First-principles data

According to r2SCAN, Si3C2Ge (space group I-4m2) has an electronic DOS in a window of about ±0.2 eV centered on the Fermi energy of 0.185 states/eV per atom.
According to PBEsol, CdHfO$_2$Se (space group P4/mmm) has an electronic DOS in a window of about ±0.2 eV centered on the Fermi energy of 0.226 states/eV per atom.
According to PBE, rutile NbO2 (space group P42/mnm) has an electronic DOS in a window of about ±0.2 eV centered on the Fermi energy of 0.532 states/eV per atom.
At the PBE level, AlVO$_3$ (space group R3c) shows an electronic DOS in a window of about ±0.2 eV centered on the Fermi energy of 0.616 states/eV per atom, a DOS spin polarization near E$_F$ of 100 % and a largest local magnetic moment (spin contribution) of 2.106 μ_B.
According to LDA, PtPdSi$_2$ (space group Pmn2$_1$) has an electronic DOS in a window of about ±0.2 eV centered on the Fermi energy of 0.249 states/eV per atom.
According to PBE, VW$_2$CN$_2$ (space group Amm2) has an electronic DOS in a window of about ±0.2 eV centered on the Fermi energy of 0.343 states/eV per atom.
According to PW91, BaCd$_2$Sb$_2$ (space group P-3m1) (remark: doubtful) has an electronic DOS in a window of about ±0.2 eV centered on the Fermi energy of 0.046 states/eV per atom.
At the LDA level, AlB2-type lutetium diboride (space group P6/mmm) shows an electronic DOS in a window of about ±0.2 eV centered on the Fermi energy of 0.298 states/eV per atom and a mean carrier speed at the Fermi energy of 6.754 10⁵ m/s.
According to WC, TiNbSiGe (space group Pmmm) has an electronic DOS in a window of about ±0.2 eV centered on the Fermi energy of 0.557 states/eV per atom.
At the rSCAN level, indium(II) sulfide (space group P6$_3$mc) (remark: doubtful) shows an electronic DOS in a window of about ±0.2 eV centered on the Fermi energy of 0.495 states/eV per atom and a mean carrier speed at the Fermi energy of 5.341 10⁵ m/s.
At the optB88-vdW level, ordered SrGa$_{1.5}$Al$_{2.5}$ (space group P2) (uniaxial strain ε = -2.4% along [001]) shows an electronic DOS in a window of about ±0.2 eV centered on the Fermi energy of 0.214 states/eV per atom.
According to PBE+D3(BJ), Sn$_3$CuO$_4$ (space group P4mm) (-2.4% (100) biaxial strain) has an electronic DOS in a window of about ±0.2 eV centered on the Fermi energy of 0.215 states/eV per atom, a DOS spin polarization near E$_F$ of -2.98 %, a largest local magnetic moment (spin contribution) of 0.450 μ_B, a strain-induced change in total energy of 7.681 meV atom⁻¹ and a direction-averaged in-plane stress σ$_{ip}$ (positive for tension) of -2.891 GPa.
At the PBEsol level, CsCl-type LuAg shows an electronic DOS in a window of about ±0.2 eV centered on the Fermi energy of 0.550 states/eV per atom and a mean carrier speed at the Fermi energy of 6.267 10⁵ m/s.
At the r2SCAN level, TiCoCu$_2$ (space group P4mm) (remark: doubtful) shows an electronic DOS in a window of about ±0.2 eV centered on the Fermi energy of 0.537 states/eV per atom.
At the rev-vdW-DF2 level, NbWS$_4$ (space group Cm) shows an electronic DOS in a window of about ±0.2 eV centered on the Fermi energy of 0.453 states/eV per atom.
According to PBEsol, FeCoB (space group Ima2) (-1.5% (001) biaxial strain) (remark: doubtful) has an electronic DOS in a window of about ±0.2 eV centered on the Fermi energy of 0.754 states/eV per atom.
At the LDA level, ordered Zr$_{0.5}$Ti$_{0.5}$Si$_2$ (space group Amm2) shows an electronic DOS in a window of about ±0.2 eV centered on the Fermi energy of 0.233 states/eV per atom.
According to r2SCAN, NaTl-type LiGa has an electronic DOS in a window of about ±0.2 eV centered on the Fermi energy of 0.132 states/eV per atom.
At the PBE+D3(BJ) level, CsCl-type lithium auride (space group Pm-3m) shows an electronic DOS in a window of about ±0.2 eV centered on the Fermi energy of 0.265 states/eV per atom.
At the RPBE level, Cr$_3$MnSe$_4$ (space group P2/m) (uniaxial strain ε = +2.4% along [100]) shows an electronic DOS in a window of about ±0.2 eV centered on the Fermi energy of 0.723 states/eV per atom, a DOS spin polarization near E$_F$ of -17.72 % and a largest local magnetic moment (spin contribution) of 3.753 μ_B.
According to PBEsol, theta-Al$_2$Cu (space group I4/mcm) (+2% (001) biaxial strain) (remark: doubtful: the k-mesh, or the interpolation on it, may be too coarse) has an electronic DOS in a window of about ±0.2 eV centered on the Fermi energy of 0.325 states/eV per atom.
At the PBEsol level, WMoCuAl$_5$ (space group P4/mmm) ((001) in-plane biaxial strain of +1.6%, no out-of-plane cell relaxation) (remark: doubtful) shows an electronic DOS in a window of about ±0.2 eV centered on the Fermi energy of 0.138 states/eV per atom.
According to vdW-DF-cx, Bi2TiAlO6 (space group P4/mmm) has an electronic DOS in a window of about ±0.2 eV centered on the Fermi energy of 0.300 states/eV per atom.
At the PBE level, Ni3Cu3Sn2 (space group Pmm2) (+1.2% uniaxial strain along [001]) shows an electronic DOS in a window of about ±0.2 eV centered on the Fermi energy of 0.559 states/eV per atom, a strain-induced change in total energy of 0.539 meV atom⁻¹ and a longitudinal stress in uniaxial tension (+) or compression (−) of 1.084 GPa.
According to PBE, FeCoMn$_2$ (space group F-43m) (-2% (111) biaxial strain) has an electronic DOS in a window of about ±0.2 eV centered on the Fermi energy of 1.063 states/eV per atom, a mean carrier speed at the Fermi energy of 1.848 10⁵ m/s, a DOS spin polarization near E$_F$ of 63.23 %, a largest local magnetic moment (spin contribution) of 2.517 μ_B, a strain-induced change in total energy of 12.43 meV atom⁻¹ and a direction-averaged in-plane stress σ$_{ip}$ (positive for tension) of -8.872 GPa.
At the PW91 level, fcc elemental lithium (+2% (111) biaxial strain) shows an electronic DOS in a window of about ±0.2 eV centered on the Fermi energy of 0.498 states/eV per atom, a mean carrier speed at the Fermi energy of 8.020 10⁵ m/s, a strain-induced change in total energy of 1.714 meV atom⁻¹ and a direction-averaged in-plane stress σ$_{ip}$ (positive for tension) of 0.621 GPa.
At the PBE level, GeGa$_2$Te$_4$ (space group I-4m2) (in the GeSc$_2$Te$_4$ lattice) shows an electronic DOS in a window of about ±0.2 eV centered on the Fermi energy of 0.587 states/eV per atom.
According to PBE, CoMnAs2 (space group Pmn21) (at 12 GPa) has an electronic DOS in a window of about ±0.2 eV centered on the Fermi energy of 0.744 states/eV per atom, a DOS spin polarization near E$_F$ of -62.34 % and a largest local magnetic moment (spin contribution) of 1.075 μ_B.
At the r2SCAN level, ordered W$_{0.25}$Mo$_{0.75}$ (space group C2/m) shows an electronic DOS in a window of about ±0.2 eV centered on the Fermi energy of 0.505 states/eV per atom.
According to r2SCAN, AuYH$_4$ (space group Cmmm) (external pressure of 4.5 GPa) has an electronic DOS in a window of about ±0.2 eV centered on the Fermi energy of 0.079 states/eV per atom.
At the r2SCAN level, Ti$_2$Si (space group R-3m) shows an electronic DOS in a window of about ±0.2 eV centered on the Fermi energy of 0.487 states/eV per atom and a mean carrier speed at the Fermi energy of 2.276 10⁵ m/s.
According to PW91, YPbPS (space group P4/mmm) (-1.5% (001) biaxial strain) (remark: doubtful) has an electronic DOS in a window of about ±0.2 eV centered on the Fermi energy of 0.048 states/eV per atom.